Simulation summary

[PBE] Ga3AlN2As2 (Cm, #8) (remark: doubtful: it includes the strain energy of another functional's geometry): enthalpy of formation = -0.27 eV/atom